{"formula": "TiPt3S6Se2", "sg": "P3m1, #156", "case": "+2.4% biaxial strain in the (0001) plane", "xc": "GFN1-xTB (tight binding)", "cell volume per atom [Å³ per atom]": 17}
{"formula": "CrCl3", "case": "isolated sheet", "xc": "r2SCAN meta-GGA", "E_vac − E_CBM [eV]": 4.9}